DFT results

HfPt₂Ag (space group P4/mmm), neutral Pt on the Hf site, cell size N_atoms = 32
functional: r2SCAN+rVV10
N(E) within ~0.4 eV of E_F: 0.306 states/eV per atom

TaWAl6 (space group Cmmm)
functional: GGA-PBEsol
N(E) within ~0.4 eV of E_F: 0.387 states/eV per atom
excess enthalpy over a mechanical mixture of I4/mmm TaAl₃ and I4/mmm WAl₃: -2.615 meV/atom

TaGe (space group P2₁3), Ge-site Sn, on 1 of 16 sublattice sites
functional: r2SCAN+SOC
N(E) within ~0.4 eV of E_F: 0.338 states/eV per atom

MoVPt₂Se₈ (space group P2)
functional: MN15-L
remark: doubtful
N(E) within ~0.4 eV of E_F: 0.326 states/eV per atom
spin polarization near the Fermi level: -14.51 %
maximum atom-resolved spin moment: 1.860 μ_B

Ag (space group Fm3̄m)
functional: HSEsol
remark: doubtful
N(E) within ~0.4 eV of E_F: 0.259 states/eV per atom

Ba2Mn2AlIn5 (space group I4/mmm)
functional: HSE
remark: not the ground state
N(E) within ~0.4 eV of E_F: 0.469 states/eV per atom
spin polarization near the Fermi level: -2.81 %
maximum atom-resolved spin moment: 3.195 μ_B

HfW₂TiO₈ (space group Immm)
functional: r²SCAN
N(E) within ~0.4 eV of E_F: 0.320 states/eV per atom

TaMoN (space group Cm)
functional: BEEF-vdW
N(E) within ~0.4 eV of E_F: 0.584 states/eV per atom

LaPd₆Si₄ (space group P6̄m2), Si-site Al (9-fold site), on 1 of 12 sublattice sites
functional: TM
N(E) within ~0.4 eV of E_F: 0.441 states/eV per atom

monoclinic BaIrO3 (space group C2/m), N substituting for O (site 1 of 6), 1 in 18
functional: GGA-PBEsol
N(E) within ~0.4 eV of E_F: 0.463 states/eV per atom
spin polarization near the Fermi level: -2.98 %
total magnetic moment per cell: 0.649 μ_B
maximum atom-resolved spin moment: 0.157 μ_B

Zr2Cu2Zn (space group P4/mbm)
functional: BEEF-vdW
N(E) within ~0.4 eV of E_F: 0.970 states/eV per atom

Sr₂Ag₃GaAl₄ (space group P4̄m2), Sr-site Zr, doped with 25% zirconium
functional: HSE
N(E) within ~0.4 eV of E_F: 0.355 states/eV per atom

GaB₂As₂Sb (space group Cm), neutral F interstitial defect, cell size N_atoms = 30
functional: HSE
N(E) within ~0.4 eV of E_F: 0.066 states/eV per atom

Ba₄CaAl₅Sn (space group P6̄m2), neutral vacancy on the Al sublattice (3-fold site), cell size N_atoms = 33
functional: BEEF-vdW
remark: doubtful: the average over energy may be far from the value at the Fermi level itself, and can even change the other way
N(E) within ~0.4 eV of E_F: 0.421 states/eV per atom

NiAl₂ (space group I4/mmm)
functional: BEEF-vdW
N(E) within ~0.4 eV of E_F: 0.387 states/eV per atom

Ba2Rh5Ge4 (space group Fmmm)
functional: r²SCAN
N(E) within ~0.4 eV of E_F: 0.406 states/eV per atom